Within r2SCAN, a monoclinic Fe3Mn2Ni2(100) slab (space group C2/m, monoclinic) (thickness t = 14.8 Å) (remark: not the ground state; doubtful: it includes the strain energy of another functional's geometry) is found to have a surface energy of 1.83 J m⁻².
Within r2SCAN, ZrTi2V6Mn3 (space group Immm) is found to have a Zr–neighbour distance averaged over the 14 closest atoms of 2.827 Å.
Within r2SCAN+SOC, a neutral Mg vacancy in SrMg2Sn4 (space group P-1) (28-atom cell, from the pure elements) (remark: doubtful: it includes the strain energy of another functional's geometry) is found to have an E_form of 0.48 eV.
an orthorhombic SiTa2(100) slab (space group Pnma, orthorhombic) (thickness t = 6.7 Å) was studied in HSE06, where its WF equals 3.54 eV.
P substituting for O in La2O (space group P4/mmm) (1 in 8) was studied in BEEF-vdW, where its density of electronic states g(E) within roughly 0.4 eV on either side of the Fermi level equals 0.960 states/eV per atom.
a tetragonal Ca3Y(100) slab (space group P4/nmm, tetragonal) (thickness t = 9.4 Å) was studied in HISS, where its density of electronic states g(E) within roughly 0.2 eV on either side of the Fermi level equals 1.011 states/eV per atom.
monoclinic N4Nb3O4Ta (space group C2, monoclinic) was studied in SevenNet-l3i5 (machine-learned potential), where its bulk modulus K equals 190 GPa.
Within DD-r2SCANH, a neutral hydrogen interstitial defect in tetragonal AsCa2K2P (space group P4mm, tetragonal) (24 atoms/cell) (remark: doubtful) is found to have a calculated maximum bandgap in the neighbourhood of the Fermi energy of 1.252 eV.
Within PBEsol, the (001) surface of Zn4Ga5Al2 (space group C2/m) (12.1 Å film) is found to have a surface energy of 0.85 J m⁻².
The (001) surface of KSmF4 (space group Pnma) (7.7 Å film) was studied in PBEsol, where its average nearest-neighbor distance equals 2.338 Å, its geometric slab thickness excluding atomic radii equals 5.793 Å and its shortest interatomic distance equals 2.226 Å.
Within HSE06, monoclinic Cu2GeIn2Se8Si (space group C2, monoclinic) is found to have a calculated bandgap of 2.04 eV.
Within PBEsol, tetragonal Co2NbTi2W (space group I4/mmm, tetragonal) is found to have a polycrystalline longitudinal sound velocity of 5.382 km/s, a transverse acoustic velocity v_T in polycrystalline form of 2.376 km/s and an elastic Debye temperature θ_D of 330.8 K.
tetragonal MgN2Ta (space group I4_1/amd, tetragonal) was studied in HSEsol+SOC, where its density of electronic states g(E) within roughly 0.2 eV on either side of the Fermi level equals 0.166 states/eV per atom.
CaLa2Ir (space group R-3m) was studied in PET-OMAD-S (machine-learned potential), where its bulk modulus K equals 21 GPa.
A neutral zinc vacancy defect in hexagonal GaIrZn (space group P-62m, hexagonal) (27-atom supercell, referenced to the pure elements) was studied in PBEsol, where its E_form equals 1.58 eV.
Within WC, a monoclinic Ba4Bi2S(010) slab (space group C2/m, monoclinic) (thickness t = 9.6 Å) is found to have a conduction band minimum below the vacuum level of 1.02 eV.
Zr substituting for Ti (site 1 of 3) in HfTi5N5 (space group C2/m) (20% Zr) was studied in r2SCAN, where its a-axis length equals 9.835 Å, its lattice constant b equals 4.280 Å, its unit cell dimension c equals 6.194 Å, its average nearest-neighbor distance at the 4-coordinate dopant site equals 2.242 Å and its volume change per atom equals 4.351 %.
Within HSE06, neutral arsenic on the aluminum site (site 5 of 6) in monoclinic Al6AsSb5 (space group Cm, monoclinic) (48 atoms/cell) (remark: doubtful) is found to have a calculated maximum bandgap in the neighbourhood of the Fermi energy of 1.208 eV and a calculated energy gap between occupied and unoccupied states of 1.208 eV.
an orthorhombic B4V3(010) slab (space group Immm, orthorhombic) (thickness t = 7.5 Å) was studied in HSE06, where its calculated bandgap equals 0.00 eV.
Within r2SCAN+SOC, trigonal AsAuLa (space group P3m1, trigonal) is found to have a density of electronic states g(E) within roughly 0.4 eV on either side of the Fermi level of 0.487 states/eV per atom.
a monoclinic Li4O5Se(001) slab (space group C2/c, monoclinic) (thickness t = 15.5 Å) was studied in HSE12s, where its calculated direct gap E_g,dir equals 5.464 eV.
tetragonal AlAu2BaSn (space group P4/nmm, tetragonal) was studied in HSE06, where its density of electronic states g(E) within roughly 0.4 eV on either side of the Fermi level equals 0.392 states/eV per atom.
monoclinic Cu5PdPt (space group Cm, monoclinic) was studied in LDA, where its calculated bandgap equals 0.00 eV.
Within r2SCAN-L, BeZn4Te5 (space group Cm) is found to have a calculated bandgap of 1.87 eV.